DFT results

Within DFT (r2SCAN), C on Al's site next to interstitial H in α-Al2O3 (R-3c) (charge +2) is found to have a Bader charge of O (one atom 1.6 Å from the defect's centre) of -1.67 e, a Bader charge of Al (one atom 1.7 Å from the defect's centre) of 2.51 e, a Bader charge of O (one atom 1.9 Å from the defect's centre, the lower in value of 2 sorts there) of -1.67 e, a Bader charge of O (one atom 1.9 Å from the defect's centre, the higher in value of 2 sorts there) of -1.37 e, a Bader charge of O (one atom 2.0 Å from the defect's centre) of -1.37 e and a Bader charge of O (one atom 2.1 Å from the defect's centre) of -1.37 e.